| Crystal | Space group | Case | Theory | Remark | Result |
|---|---|---|---|---|---|
| chlorine-passivated Si(100)-2×1 surface with one chlorine atom on each dimer atom | - | etch step (*Si)2(*SiCl)SiCl + HCl(g) → (*Si)(*SiCl)SiCl2 + *SiH (HCl breaking the Si-Si back bond; doped with As; As in place of a subsurface Si, two bonds from the site), 1.18 nm² cell | transition-state theory on HSE06-D3(BJ)//r2SCAN+rVV10 | r2SCAN+rVV10 missed its lab check on barriers; a lower path may exist; a state is metallic, and so sensitive to the k-mesh; for very heavy doping, and the dopant's effect is uncertain by about 0.1 eV; its electronic state is in doubt; other bonds change too | log10 of the rate of crossing the barrier in s⁻¹ (from the gas at 1 Torr, per free site, 25 °C) -23.5; log10 of the rate of crossing the barrier in s⁻¹ (from the gas at 1 Torr, per free site, 250 °C) -12.2; log10 of the rate of crossing the barrier in s⁻¹ (from the gas at 1 Torr, per free site, 600 °C) -6.1; log10 of the rate constant of crossing the barrier in s⁻¹ (from the adsorbed state, 25 °C) -17.8; log10 of the rate constant of crossing the barrier in s⁻¹ (from the adsorbed state, 250 °C) -5.7 |
| baddeleyite-type hafnium dioxide | - | Ta–N complex (Ta_Hf–N_i), charge -3, spin 1/2, about C1 symmetry, nucleus: Hf with 7 O at 2.03 to 2.60 Å and 1 N at 2.23 Å, 3.42 Å from the atom with the most spin | HSE06 | hardly checked against measurements for such a metal; the isotropic part lacks core polarization | isotropic ¹⁷⁷Hf hyperfine coupling a 93.7 MHz; axial ¹⁷⁷Hf hyperfine coupling b (A∥ = a + 2b) -0.90 MHz |
| YAG (yttrium aluminum garnet) | Ia-3d | Y-site Bi (Bi_Y) | HSE06 | spin-orbit coupling matters here, and is left out; the host's gap may be too narrow | transition level above valence band (+2/+1) 1.10 eV; transition level below conduction band (+2/+1) 5.18 eV; transition level above valence band (+1/0) 1.41 eV; transition level below conduction band (+1/0) 4.88 eV |
| wurtzite aluminum nitride | - | Al-site W (W_Al), charge +1, spin 1, about C3v symmetry, nucleus: Al with 4 N at 1.87 to 1.90 Å, 3.19 Å from the atom with the most spin, mean of 6 alike | HSE06 | - | quadrupole coupling eQVzz/h of ²⁷Al 3.75 MHz; field-gradient asymmetry η 0.83; net spin on the atom (in its Voronoi cell) 0.011 electrons; net s spin on the atom (in its PAW sphere) 0.002 electrons; net p spin on the atom (in its PAW sphere) 0.004 electrons; net d spin on the atom (in its PAW sphere) 0.001 electrons |
| substrate-free HfO2 film 6 cation layers thick, cut parallel to the (101) plane of the tetragonal P42/nmc crystal | - | indexed on a 3.6 × 3.6 × 5.2 Å cell, with 2 H2O taken up on each face, doped with 1 Ti for Hf per 45 Å² cell, dopants in the outermost cation layer at the face with the lower vacuum level before doping | r2SCAN+rVV10 | not checked against measurements; includes the doped film's leaving its phase; sensitive to the arrangement of H; the k-mesh can miss a band edge | ionisation energy (face with the higher vacuum level before doping) 6.92 eV; ionisation energy (face with the lower vacuum level before doping) 5.18 eV; electron affinity (face with the higher vacuum level before doping) 4.94 eV; electron affinity (face with the lower vacuum level before doping) 3.20 eV; calculated band gap (counting any surface states) 2.0 eV |
| pristine (111) facet of Al | - | ordered monolayer of the phosphonic acid C10H6F17O3P (R-PO(OH)2 → RPO3* + H2, R = 1H,1H,2H,2H-perfluorodecyl), 2.42 molecules per nm², 1 per cell | r2SCAN+rVV10 on rev-vdW-DF2 geometries | this kind of calculation missed its lab check; such changes were mostly too negative; a thicker slab binds a little more weakly | change in work function on coating 0.44 eV |
| amorphous Ga2O3 | - | O atom (bonded to 3 Ga; 3.68 Å from the defect) at an O vacancy (charge +2; the missing O was bonded to 3 Ga; nearest metals Ga at 1.6 Å, Ga at 2.1 Å, Ga at 2.2 Å, Ga at 3.1 Å and Ga at 3.3 Å) | r2SCAN | such values missed their lab check; a learned potential made the glass; includes a lasting rearrangement of the glass | quadrupole coupling C_Q of ¹⁷O 6.23 MHz; field-gradient asymmetry η 0.48 |
| niobium trialuminide | I4/mmm | vacancy-mediated Pt diffusion, on Al's site, paired with a vacancy of Al | r2SCAN | this method missed its lab check | activation energy of diffusion at a fixed vacancy concentration 2.36 eV |
| ZrSiO4 | I41/amd | P on Si's site next to a vacancy of Zr, charge -1, atom: Zr with 7 O at 2.08 to 2.22 Å, 3.5 Å from the defect | PBEsol ΔSCF on r2SCAN geometries | such values missed their lab check, which had only other elements | core-level Zr 3d binding-energy shift (relative to the perfect crystal) -0.06 eV |
| Ir(CH2CHCH2)2* + O* → Ir(CH2CHCH2)* + CH2CH(CH2)O* step on the (111) surface of Ir | - | - | rev-vdW-DF2 | the saddle is only one stage's, and another may be higher; a lower path, on which other bonds change too, may exist; the barrier may be far too high, as the path may not begin at the reactant's lowest pose; DFT didn't follow the whole path | Ir-C distance in the transition state (breaking bond) 2.17 Å; C-O distance in the transition state (forming bond) 2.02 Å; magnitude of the transition state's imaginary frequency (rigid slab) 408 cm-1; net Bader charge on the adsorbate in the transition state -0.41 e; zero-point correction to the forward barrier 0.00 eV |
| IrAl | Pm-3m | vacancy-mediated Li diffusion, on Al's site, paired with a vacancy of Al | PBEsol on r2SCAN geometries | the same calculation in r2SCAN missed its lab check; may not be converged with the cell's size; an upper bound | activation energy of diffusion at a fixed vacancy concentration 2.87 eV |
| bare MgO(100) | - | etch step CCl4(g) → CCl3 (on 2 Mg) + Cl (on 2 Mg), where the CCl3 is held only through its Cl, with no bond from its C to the surface (CCl4 breaking its C-Cl bond), 1.41 nm² cell | r2SCAN+rVV10 | - | highest occupied level of the slab (before the step, relative to vacuum) -5.46 eV; lowest unoccupied level of the slab (before the step, relative to vacuum) -1.39 eV |
| GaAs(110) (clean surface) | - | etch step (*As)2(*AsH)GaCl → the surface without it + GaCl(g) (GaCl leaving; once the site has reacted with 1 HCl), 1.35 nm² cell | r2SCAN+rVV10 | not checked against measurements; a spin crossing wasn't calculated; it's only for a move to another site; the saddle may be that of another motion | overall barrier (largest rise from any state to a later one, desorption included) 2.89 eV |
| dissociation of adsorbed CH3CHCH into CH2CHCH* and H* on Si-terminated Mo5Si3(110) | - | - | rev-vdW-DF2 | not checked against measurements | reaction energy (each species adsorbed separately) -0.06 eV |
| Sn–O bond cleavage in the tin silicate cluster model SnF3–OSi(OH)3 by HF with H3O⁺ in aqueous solution | - | 3 further explicit waters, etchant at 1 mol/L, its parts already together, a path on which the metal first binds the new group | PBE0-D3(BJ)/SMD//B3LYP-D4 | this method missed its lab check; the change with temperature is unreliable; the metal has fewer neighbors than in many solids, so may react far more easily than its film; the metal may hold too few waters; ωB97M-V's barriers on metals are below measured ones; forms with a further bridge, which can be much lower, were left out | log10 of the Eyring rate per bond in s⁻¹ (80 °C, 1 mol/L of preassociated etchant) 6.3 |
| theta-aluminium oxide | - | F–H complex (F_O–H_i), charge -1, spin 1/2, on the O site with 3 Al at a mean 1.83 Å, about C1 symmetry, nucleus: F with 3 Al at 1.88 to 2.02 Å and 1 H at 2.05 Å, part of the defect, 1.93 Å from the atom with the most spin | HSE06 | this charge is never the stable one; in a test radical the isotropic part was over 25% off the all-electron value | principal ¹⁹F hyperfine value (smallest in size) 809 MHz; principal ¹⁹F hyperfine value (middle in size) 815 MHz; principal ¹⁹F hyperfine value (largest in size) 967 MHz; core-polarization part of the isotropic ¹⁹F hyperfine coupling -16.6 MHz |
| Ga migration along the Ti-terminated Rh(111)/TiN(111) coincidence interface | - | matched at 16:13 surface cells, rotated by 13.9°, TiN strained by -0.4% and -0.4% | PBEsol | the same calculation in r2SCAN missed its lab check; an idealized interface; metastable, as the host can rebuild around the defect | activation energy including any defect formation (along [-101]) 3.43 eV; activation energy including any defect formation (along [1-21]) 3.43 eV; activation energy in the easiest direction minus the bulk's -0.28 eV; activation energy in the easiest direction minus the bulk's, plus the segregation energy -0.39 eV |
| amorphous SiO2 with a surface OH density of 4.1 nm⁻² | - | band of the bend of OH bonded to Si (mixed with the motion of the slab's own bonds; the 2nd highest in wavenumber of 3 such; one mode per cell) at the reacting site after the step O-H* + O-MoCl4* → (O)2MoCl3* + HCl (earlier: MoCl5 binds at O-H and loses Cl as HCl), 1.5 nm² cell | PBEsol | such values missed their lab check in r2SCAN+rVV10; one small patch, and a learned potential made the glass; another conformer than in r2SCAN+rVV10; the product may have lower forms | harmonic wavenumber 828 cm-1 |
| pristine ruthenium (0001) substrate | - | surface Ru atom (bonded to 9 Ru, and to 2 C of the adsorbate; 0.1 Å above the adsorbate-free surface's top heavy atom; one of 2 alike) beside intact adsorbed CpH, coverage 0.99 per nm² | PBEsol ΔSCF on r2SCAN+rVV10 geometries | its lab check passed, but had no case like this | core-level Ru 3d5/2 binding energy (from the Fermi level, calibrated to one measured line) 279.74 eV; core-level Ru 3d5/2 binding-energy shift (relative to the substrate's own line) -0.26 eV |
| zinc telluride | F-43m | Zn-site Fe (Fe_Zn), neutral, 4 unpaired electrons | r2SCAN | - | distance from Fe to Te (the 4 nearest Te) 2.64 Å; stretching force constant between Fe and Te (the 4 nearest Te) 4.1 eV/Å² |
| FE BaTiO3 (tetragonal, P4mm, (001) orientation) between the O-terminated (110) faces of two IrO2 electrodes shorted together | - | 11 cation planes thick, ending in TiO2, rutile IrO2 strained to fit the film, abrupt single-domain model, polarity named as it started, at the interface that the polarization points toward | r2SCAN+rVV10 | not checked against measurements; the film didn't stay uniform, so its phase and any polarization are only the starting ones | areal density of contacts from the film's Ti to the electrode's Ir 14.0 per nm²; shortest length of contacts from the film's Ti to the electrode's Ir 2.96 Å; mean length of contacts from the film's Ti to the electrode's Ir 3.31 Å |
| reaction Rh(C2H4)2(acac)* → Rh(CH3C(O)CHC(CH2)O)(C2H4)2* + H* on Rh(111) precovered with 10.2 Si per nm² | - | 1.57 nm² cell, acac: acetylacetonate | optB88-vdW//rev-vdW-DF2 | the same calculation in rev-vdW-DF2 missed its lab check on clean surfaces' barriers; the surface itself rearranges | energy of the transition state relative to the gas-phase reactant -2.65 eV |
| reaction MoH2(EtCp)2* → MoH2(cyclo[C(CH2CH2)CHCHCHCH])(EtCp)* + H* on Mo(110) | - | - | harmonic transition-state theory on r2SCAN+rVV10//rev-vdW-DF2 | the same calculation in rev-vdW-DF2 missed its lab check on barriers; an adsorbate's ring lies on the surface, and has nearly left its metal; it probably has a faster way to split | log10 of the forward rate constant in s⁻¹ (200 °C) 6.2; log10 of the forward rate constant in s⁻¹ (300 °C) 7.2; log10 of the forward rate constant in s⁻¹ (400 °C) 8.0; log10 of the backward rate constant in s⁻¹ (300 °C, per site at unit coverages) 2.1 |
| bimolecular gas-phase insertion step SiHCl + Al(CH3)2Cl → Al(SiHCl2)(CH3)2 | - | - | ωB97X-D3(BJ) | - | reaction entropy at 298 K and 1 bar -150.1 J/(mol K); zero-point contribution to the reaction enthalpy 9.3 kJ/mol |
| ditantalum nitride | P-3m1 | free-standing (0001) slab, 2.94 nm thick,, 18 atomic layers, both faces Ta-terminated and cut 1.26 Å above the next N layer, 300 K, current along [11-20] | PBEsol on rescaled r2SCAN geometries | not checked against measurements | ballistic conductance per width (Fermi level shifted by -0.2 eV) 24.3 G₀/nm; ballistic conductance per width (Fermi level shifted by -0.1 eV) 21.3 G₀/nm; ballistic conductance per width (Fermi level shifted by +0.1 eV) 22.0 G₀/nm; ballistic conductance per width (Fermi level shifted by +0.2 eV) 22.5 G₀/nm |
| Al,F-codoped polar orthorhombic Hf0.5Zr0.5O2 (Pca2₁) with Al on 6.25% of cation sites and F on 3.12% of anion sites | - | stress-free, one quasi-random Hf15Zr15Al2O62F2 cell, uniform polarization reversal through the tetragonal structure | HSE06 on r2SCAN+rVV10 geometries | the tetragonal structure is distorted | calculated band gap (at the transition state) 5.8 eV |
| first transition state in the aqueous cleavage of the Si-Si bond of SiH2(SiH3)-SiH3 (a cluster model of silicon) by F⁻ | - | 4 further explicit waters, etchant at 1 mol/L, associative path; at this point: Si-F forms | ωB97M-V/SMD//B3LYP-D4 | - | Si-Si Wiberg bond order (bond to the leaving group) 0.91; intrinsic atomic orbital charge on the central Si 0.37 e; intrinsic atomic orbital charge on the leaving Si 0.27 e; Si-F Wiberg bond order (forming bond) 0.15 |
| polar orthorhombic (Pca21) HfO2 with La on 6.25% of the cation sites and compensating vacancies on 1.56% of the O sites | - | (111) film at +2% biaxial strain, one quasi-random Hf30La2O63 cell, lowest unconstrained path found for polarization reversal in 32 formula units | HSE06 on r2SCAN+rVV10 geometries | not checked against measurements | switching barrier 43.0 meV per formula unit |
| gallium zinc oxide (amorphous, 2 Ga per 1 Zn) | - | Ga atom (bonded to 5 O; 3.03 Å from the defect) at interstitial H (charge -1; as a hydroxyl; nearest metals Ga at 2.5 Å, Ga at 2.5 Å, Ga at 2.6 Å, Ga at 3.0 Å and Ga at 3.1 Å) | LAK on r2SCAN geometries | such values missed their lab check; a learned potential made the glass; metals trap two of the electrons; includes a lasting rearrangement of the glass | quadrupole coupling C_Q of ⁷¹Ga -15.4 MHz |
| Si(CH3)(OCH3)3 + Al(CH3)3 → Si(CH3)2(OCH3)2 + Al(CH3O)(CH3)2 (gas-phase ligand exchange) | - | - | ωB97M-V//ωB97X-D3(BJ) | - | Eckart tunneling factor at the highest transition state (100 °C) 1; Eckart tunneling factor at the highest transition state (200 °C) 1; Eckart tunneling factor at the highest transition state (300 °C) 1; Eckart tunneling factor at the highest transition state (400 °C) 1 |
| perovskite (CaTiO3)_8 cell with Bi occupying 1 and Na occupying 1 of the Ca positions | - | lowest arrangement found, stress-free, space group Pm, pseudocubic axes a ≤ b ≤ c | PBEsol | the same calculation in r2SCAN+rVV10 missed its lab check; the perovskite cell's tilts and polarity may come from its cation order; the cell is polar, so this may be a frozen ferroelectric's response | soft-mode frequency along a 61 cm-1; soft-mode frequency along b 69 cm-1; soft-mode frequency along c 69 cm-1; soft-mode share of the ionic permittivity along a 0.30; soft-mode share of the ionic permittivity along b 0.40; soft-mode share of the ionic permittivity along c 0.17 |
| amorphous oxide with a metal composition of In:Ga:Zn = 1:3:6 | - | O atom (bonded to 2 Ga and 2 Zn at 1.86 to 2.16 Å), defect-free, quenched sample 5 | r2SCAN with semicore states | such values missed their lab check; a learned potential made the glass | quadrupole coupling C_Q of ¹⁷O 4.34 MHz |